First-principles data

Cu<sub>4</sub>PtZn<sub>4</sub> (I4/mmm, #139) by DFT-r2SCAN => average net Bader charge per Pt atom -0.99 e, average net Bader charge per Cu atom -0.06 e, average net Bader charge per Zn atom 0.30 e
CuF<sub>6</sub>PbRb<sub>2</sub> (I4/m, #87) by r2SCAN+U => hull distance 37 meV per atom, density 5.36 g cm⁻³, formation energy with SOC -2.498 eV/atom
Cs<sub>2</sub>CuF<sub>5</sub> (P4/mmm, #123) by r2SCAN shifted to the HSE06 gap => long-wavelength index of refraction 1.56, optical dielectric constant 2.43, optical constant n at 589 nm 1.60, Δn (long-wavelength limit) 0.116, birefringence Δn at 589 nm 0.156, Abbe number V<sub>d</sub> 19
Mn<sub>3</sub>O<sub>8</sub>Pt (R-3m, #166) by r2SCAN+U+rVV10 shifted to the HSE06 gap => long-wavelength index of refraction 2.54, optical dielectric constant 6.46, optical constant n at 589 nm 2.73, Δn (long-wavelength limit) 0.563, birefringence Δn at 589 nm 0.654, energy at which direct absorption first reaches 1 per micrometre 2.62 eV
F<sub>5</sub>Rb<sub>2</sub>Sb (Cmcm, #63) by DFT-r2SCAN => formation energy from the elements -2.83 eV/atom
CsF<sub>6</sub>Tc (R-3m, #166) by DFT-r2SCAN => density of states effective mass for electrons 6.5 m_e, N<sub>C</sub> (300 K) 4.2e+20 cm⁻³, energy separation to the next conduction band of the same spin 4.17 eV, exchange splitting between the conduction band minima of the two spin channels 0.93 eV, hole eff. mass 24 m_e, m<sub>dh</sub>* 10 m_e
Hf4Ir7Ge6 (Im-3m) by DFT-r2SCAN => DOS at the Fermi level 0.19 per eV per atom
layered perovskite K<sub>2</sub>La<sub>2</sub>O<sub>10</sub>Ti<sub>3</sub> by DFT-HSE06 => calculated minimum vertical gap between the valence and conduction bands 3.76 eV, calculated band gap including spin-orbit coupling 3.58 eV; vs lab value: band gap = 3.5 eV
AcO<sub>6</sub>PuTl<sub>2</sub> (C2/m, #12) by r2SCAN+U => maximum local spin magnetic moment μ<sub>spin</sub> within a sphere 1.27 μB
Ca3Au2In9 (Immm) by DFT-r2SCAN => formation energy from the elements -0.45 eV/atom
C<sub>2</sub>La<sub>5</sub>Sn<sub>2</sub> (Pbam, #55) by DFT-r2SCAN => DOS at the Fermi level 0.29 per eV per atom
AcO<sub>3</sub>V (Imma, #74) by r2SCAN+U shifted to the HSE06 gap => long-wavelength index of refraction 2.27, optical dielectric constant 5.13, optical constant n at 589 nm 2.42, Δn (long-wavelength limit) 0.199, birefringence Δn at 589 nm 0.368, energy at which direct absorption first reaches 1 per micrometre 2.70 eV
C<sub>8</sub>H<sub>9</sub>NO<sub>2</sub>S (P-1, #2) by DFT-HSE06 => calculated E<sub>g</sub> 4.20 eV
NaBa2Ni3O6 (C2/m) by r2SCAN+U => V<sub>zz</sub>(Na) -0.28 ×10²¹ V/m², asymmetry parameter of the electric field gradient at Na 0.99, magnitude of the Na quadrupole coupling constant 0.713 MHz, position of the highest-frequency peak in the sodium NQR spectrum 0.410 MHz
ordered LaOI<sub>0.25</sub>Cl<sub>0.75</sub> (P4mm, #99) by r2SCAN+rVV10 => closest La–O contact distance 2.37 Å, closest La–Cl contact distance 3.09 Å, closest La–I contact distance 3.46 Å
AlIr<sub>2</sub>Mg<sub>4</sub>Si (P-6m2, #187) by DFT-r2SCAN => ħω_p (intraband, unscreened) 5.18 eV, minimum principal-axis bare plasma energy ħω_p,min 1.82 eV, lowest-energy plasmon 16.21 eV, opaque-surface solar absorptance α<sub>sol</sub> 48 %, visible light transmission (VLT) through a 10 nm film 32 %, spectral width of the indefinite-permittivity range 0.06 eV